Computed values

PBEsol + harmonic transition-state theory on rescaled r2SCAN geometries and vibrations predicts that migration of the carbon interstitial in zirconium disilicide (Cmcm, orthorhombic) (in the slowest direction, along [010]) (remark: not checked against measurements; the barrier within one plane is at rougher settings; the barrier for three-dimensional diffusion is at rougher settings; one hop wasn't confirmed by a DFT saddle, so a barrier may be higher; most of the impurity would be trapped at vacancies, so a measured diffusivity would be lower) has a log10 of the diffusivity in m²/s (100 °C) of -26.0, a log10 of the diffusivity in m²/s (400 °C) of -17.0, a log10 of the diffusivity in m²/s (800 °C) of -12.8, an activation energy of diffusion (Arrhenius slope at 400 °C) of 1.50 eV and a log10 of the diffusion prefactor D0 in m²/s (400 °C) of -5.7.